{"formula": "Au_2 supported on the 0.25 ML (2×2) phase of hcp-bound O on Ru(0001)", "case": "without surface reaction", "xc": "PBEsol", "remark": "the same calculation in r2SCAN+rVV10 missed its lab check", "energy of the heaped or upright form less the flat-lying form [eV]": 1.19}
{"formula": "a 4-atom Rh cluster on fluorinated α-Al2O3(0001), with 15.3 bridging F per nm²", "case": "unreacted with the surface", "xc": "HSE06+D3(BJ)//r2SCAN+rVV10", "remark": "the same calculation in r2SCAN+rVV10 missed its lab check", "energy of the heaped or upright form less the flat-lying form [eV]": -0.48}
{"formula": "Al_5 on the (101) face of α-cristobalite SiO₂, single silanol number 4.9 OH/nm²", "case": "without surface reaction", "xc": "r2SCAN+rVV10", "remark": "this method missed its lab check; may include a change of the surface itself; rests on an intact structure that is metastable against reacting with the surface", "energy of the heaped or upright form less the flat-lying form [eV]": -0.06}
{"formula": "a 2-atom Ag cluster on monolayer WS2", "case": "unreacted with the surface", "xc": "rev-vdW-DF2", "remark": "the same calculation in r2SCAN+rVV10 missed its lab check", "energy of the heaped or upright form less the flat-lying form [eV]": -0.05}
{"formula": "Mo_5 supported on non-terminated Si(100) with a p(2×2) buckled-dimer structure", "case": "without surface reaction", "xc": "r2SCAN+rVV10", "remark": "this method missed its lab check; an atom lies within the surface; rests on an intact structure that is metastable against reacting with the surface; the flat form isn't level", "energy of the heaped or upright form less the flat-lying form [eV]": -0.06}
{"formula": "cluster of 5 In atoms on W(110)", "case": "without surface reaction", "xc": "r2SCAN+rVV10", "remark": "this method missed its lab check", "energy of the heaped or upright form less the flat-lying form [eV]": 0.96}
{"formula": "6-atom W cluster on bare WC(0001), ending in W", "case": "without surface reaction", "xc": "PBEsol", "remark": "the same calculation in r2SCAN+rVV10 missed its lab check; a larger cell may hold a lower, longer shape", "energy of the heaped or upright form less the flat-lying form [eV]": 1.10}
{"formula": "3-atom tantalum nucleus on the clean TiC(100) surface", "case": "without surface reaction", "xc": "PBEsol", "remark": "the same calculation in r2SCAN+rVV10 missed its lab check; rests on an intact structure that is metastable against reacting with the surface", "energy of the heaped or upright form less the flat-lying form [eV]": 3.36}
{"formula": "2-atom Ir cluster on the bare α-MoO₃(010) surface", "case": "without surface reaction", "xc": "HSE06+D3(BJ)//r2SCAN+rVV10", "remark": "the same calculation in r2SCAN+rVV10 missed its lab check; an atom lies within the surface; the program warned about an electronic state", "energy of the heaped or upright form less the flat-lying form [eV]": 1.97}
{"formula": "a 5-atom Ir cluster on Ag(111)", "case": "unreacted with the surface", "xc": "RPBE", "remark": "the same calculation in r2SCAN+rVV10 missed its lab check; rests on an intact structure that is metastable against reacting with the surface", "energy of the heaped or upright form less the flat-lying form [eV]": 0.28}
{"formula": "cluster of 2 Pt atoms on Cu(111)", "case": "without surface reaction", "xc": "r2SCAN+rVV10", "remark": "this method missed its lab check", "energy of the heaped or upright form less the flat-lying form [eV]": 2.73}
{"formula": "a 2-atom Ru cluster on a free monolayer of MoS2, with one top S in 16 missing", "case": "unreacted with the surface", "xc": "rev-vdW-DF2", "remark": "the same calculation in r2SCAN+rVV10 missed its lab check; only one of the forms has an atom in the vacancy; the heaped form may be barely stable, or a saddle", "energy of the heaped or upright form less the flat-lying form [eV]": 3.26}
{"formula": "a 3-atom Ru cluster on bare β-Si3N4(0001)", "case": "unreacted with the surface", "xc": "r2SCAN+rVV10", "remark": "this method missed its lab check; an atom lies within the surface; the surface is metastable, as it has a lower form", "energy of the heaped or upright form less the flat-lying form [eV]": 1.81}
{"formula": "a 6-atom Ag cluster on θ-TaN(0001), with a full layer of NH in the places of the next N", "case": "unreacted with the surface", "xc": "PBEsol", "remark": "the same calculation in r2SCAN+rVV10 missed its lab check; a larger cell may hold a lower, longer shape; an idealized termination", "energy of the heaped or upright form less the flat-lying form [eV]": -0.06}
{"formula": "cluster of 5 Ru atoms on Ta(110)", "case": "without surface reaction", "xc": "RPBE", "remark": "the same calculation in r2SCAN+rVV10 missed its lab check", "energy of the heaped or upright form less the flat-lying form [eV]": 3.04}
{"formula": "2-atom copper cluster supported on monolayer HfS₂ in the 1T phase", "case": "without surface reaction", "xc": "r2SCAN+rVV10", "remark": "this method missed its lab check", "energy of the heaped or upright form less the flat-lying form [eV]": 1.01}
{"formula": "2-atom Cu cluster on the TiN(111) surface terminated with a monolayer of NH substituting for the next N layer", "case": "without surface reaction", "xc": "RPBE", "remark": "the same calculation in r2SCAN+rVV10 missed its lab check; an idealized termination", "energy of the heaped or upright form less the flat-lying form [eV]": -0.59}
{"formula": "Fe_6/m-HfO₂(1̄11) (clean surface)", "case": "without surface reaction", "xc": "rev-vdW-DF2", "remark": "the same calculation in r2SCAN+rVV10 missed its lab check; the flat form isn't level", "energy of the heaped or upright form less the flat-lying form [eV]": -0.63}
{"formula": "Pt_3/Gr", "case": "without surface reaction", "xc": "r2SCAN+rVV10", "remark": "this method missed its lab check", "energy of the heaped or upright form less the flat-lying form [eV]": -1.26}
{"formula": "cluster of 4 W atoms on Pt(111)", "case": "without surface reaction", "xc": "r2SCAN+rVV10", "remark": "this method missed its lab check; the program warned about an electronic state", "energy of the heaped or upright form less the flat-lying form [eV]": 1.12}
{"formula": "a 4-atom Ir cluster on bare AlN(10-10)", "case": "unreacted with the surface", "xc": "PBEsol", "remark": "the same calculation in r2SCAN+rVV10 missed its lab check; a larger cell may hold a lower, longer shape; the flat form isn't level", "energy of the heaped or upright form less the flat-lying form [eV]": 0.46}
{"formula": "supported Ti_4 cluster on bare β-phase Mo₂N(001)", "case": "without surface reaction", "xc": "r2SCAN+rVV10", "remark": "this method missed its lab check; rests on an intact structure that is metastable against reacting with the surface; the slab's magnetism may be an artefact", "energy of the heaped or upright form less the flat-lying form [eV]": 2.52}
{"formula": "a 4-atom Ag cluster on bare MgO(100)", "case": "unreacted with the surface", "xc": "PBEsol", "remark": "the same calculation in r2SCAN+rVV10 missed its lab check", "energy of the heaped or upright form less the flat-lying form [eV]": -0.11}
{"formula": "5-atom manganese nucleus on the clean GaN(101̄0) surface", "case": "without surface reaction", "xc": "rev-vdW-DF2", "remark": "the same calculation in r2SCAN+rVV10 missed its lab check", "energy of the heaped or upright form less the flat-lying form [eV]": 0.94}
{"formula": "5-atom molybdenum nucleus on the clean ZrN(100) surface", "case": "without surface reaction", "xc": "r2SCAN+rVV10", "remark": "this method missed its lab check", "energy of the heaped or upright form less the flat-lying form [eV]": -0.54}
{"formula": "Pt_4 on bare wz-ZnO(101̄0)", "case": "without surface reaction", "xc": "r2SCAN+rVV10", "remark": "this method missed its lab check; rests on an intact structure that is metastable against reacting with the surface; the flat form isn't level", "energy of the heaped or upright form less the flat-lying form [eV]": -0.14}